First-principles data

The (11-20) facet of CNNb2Ta2 (P3m1) (thickness t = 9.3 Å) was studied in r²SCAN, where its density of states within about 0.2 eV of the Fermi level equals 0.606 states/eV per atom.
Within WC, the (1 1 0) facet of Ba-Sr-Al compound BaSrAl2 (Cmcm) (thickness t = 13.1 Å) is found to have a density of states within about 0.2 eV of the Fermi level of 0.978 states/eV per atom.
Within PBEsol, the (100) surface of AuIn8 (I4/mmm) (9.8 Å film) is found to have a density of states within about 0.2 eV of the Fermi level of 0.374 states/eV per atom.
The (1 0 0) facet of Ag-In compound Ag3In (Pmmn) (thickness t = 9.4 Å) was studied in PBEsol, where its density of states within about 0.2 eV of the Fermi level equals 0.368 states/eV per atom.